Formula & Symmetry & Case & Method & Lowest ω_opt(Γ) (< 0 if imaginary) [cm-1] \\
\hline
Pb3SnSTe3 & R3m & - & PET-OMAD-S (machine-learned potential) & 35.53 \\
Hf3ScTi4As4 & I4mm, No. 107 & - & r²SCAN & 101.8 \\
β-bismuth tetratitanate & - & -0.5% uniaxial strain parallel to [010] & HSE06 & -58.16 \\
Pb3SnSe2Te2 & R3m & - & PET-MAD-S 1.6 (machine-learned potential) & 25.47 \\